Computed values

| Formula | System | Functional | Theoretical gap of the thin slab with its surface states (before the step) [eV] | Highest occupied level of the slab (before the step, relative to vacuum) [eV] | Lowest unoccupied level of the slab (before the step, relative to vacuum) [eV] | Theoretical gap of the thin slab with its surface states (at the transition state) [eV] | Theoretical gap of the thin slab with its surface states (after the step, with any gaseous product gone) [eV] | Highest occupied level of the slab (after the step, with any gaseous product gone, relative to vacuum) [eV] |
|---|---|---|---|---|---|---|---|---|
| α-cristobalite SiO2(101) with 4.9 single silanols per nm² | reaction O-Ta(NMe2)3(OH)* + H2O → O-Ta(NMe2)2(OH)2* + HNMe2 (co-reactant's ligand exchange; following O-H* + Ta(NMe2)5 → O-Ta(NMe2)4* + HNMe2 and then O-Ta(NMe2)4* + H2O → O-Ta(NMe2)3(OH)* + HNMe2; the grafted Ta is bonded to one O of the surface), 1.63 nm² cell | HSE06-D3(BJ)//r2SCAN+rVV10 | 4.88 | -5.96 | -1.09 | 3.97 | 4.46 | -6.17 |